Calculated properties

According to DFT (LDA), PtPdTe₄ in No. 164 (remark: doubtful: the average over energy may be far from the value at the Fermi level itself, and can even change the other way) has a density of states within about 0.2 eV of the Fermi energy of 0.467 states/eV per atom.

At the WC level, La2YO3 in P-3m1 (-2.4% biaxial strain in the (0001) plane) shows a density of states within about 0.2 eV of the Fermi energy of 0.466 states/eV per atom.

According to BLYP, Ir₂MgAl in No. 123 has a density of states within about 0.2 eV of the Fermi energy of 0.281 states/eV per atom and a mean Fermi velocity ⟨vF⟩ of 8.476 10⁵ m/s.

At the DFT-r2SCAN level, TiIrAgGa in F-43m (on the lattice of TiIrCuGa) shows a density of states within about 0.2 eV of the Fermi energy of 0.763 states/eV per atom, a mean Fermi velocity ⟨vF⟩ of 3.127 10⁵ m/s, an isotropically averaged Drude plasma energy of 4.070 eV and a (ρλ)_avg over directions of 10.51 10⁻¹⁶ Ω m².

According to DFT-r2SCAN, La₃In₂ in No. 139 (remark: doubtful: it relaxed to a cell whose proportions differ from the given one's by over 8%) has a density of states within about 0.2 eV of the Fermi energy of 1.255 states/eV per atom, a second-order elastic constant C11 of 42.20 GPa, a second-order elastic constant C12 of 44.31 GPa, a second-order elastic constant C13 of 33.18 GPa, a second-order elastic constant C33 of 36.97 GPa and a second-order elastic constant C44 of 15.29 GPa.

According to DFT-r2SCAN, ordered TiSi₀.₅Ge₀.₅ in No. 65 has a density of states within about 0.2 eV of the Fermi energy of 0.563 states/eV per atom.

According to DFT-HSE06, CoPd₂Si₆ in No. 164 has a density of states within about 0.2 eV of the Fermi energy of 0.144 states/eV per atom.

According to r²SCAN+rVV10, Hf₂RhPt₃ in No. 99 (in the unit cell of Hf₂RhAu₃) has a density of states within about 0.2 eV of the Fermi energy of 0.883 states/eV per atom.

At the HSE12 level, CaTiPd₂ in No. 123 (in the unit cell of CaTiNi₂) shows a density of states within about 0.2 eV of the Fermi energy of 0.513 states/eV per atom.

At the WC level, Sc₃IrGa₂Al₃ in No. 189 shows a density of states within about 0.2 eV of the Fermi energy of 0.368 states/eV per atom.

According to r²SCAN+D3(BJ), ScZr₃ in No. 25 (in the unit cell of YZr₃) (remark: doubtful: the average over energy may be far from the value at the Fermi level itself, and can even change the other way) has a density of states within about 0.2 eV of the Fermi energy of 0.884 states/eV per atom and a mean Fermi velocity ⟨vF⟩ of 2.630 10⁵ m/s.

According to r²SCAN+rVV10, LaCo2SiAs in I4mm has a density of states within about 0.2 eV of the Fermi energy of 0.501 states/eV per atom, a spin polarisation near the Fermi level of -3.95 % and a largest local spin magnetic moment μ_spin of 0.914 Bohr magnetons.

At the HSEsol level, Co3NiFe4 in Im-3m shows a density of states within about 0.2 eV of the Fermi energy of 0.276 states/eV per atom, a spin polarisation near the Fermi level of -37.69 % and a largest local spin magnetic moment μ_spin of 3.443 Bohr magnetons.

At the DFT-HSE06 level, Zr₄CdGa in No. 97 (-1% [110] uniaxial strain) shows a density of states within about 0.2 eV of the Fermi energy of 0.700 states/eV per atom, an E_strain of 0.952 meV/atom and a σ (uniaxial, tension positive) of -1.267 GPa.

According to HSEsol, Pt₅SnP in No. 123 has a density of states within about 0.2 eV of the Fermi energy of 0.278 states/eV per atom.

At the AM05 level, LaSc₄ in No. 139 (+2.4% [001] uniaxial strain) shows a density of states within about 0.2 eV of the Fermi energy of 1.861 states/eV per atom.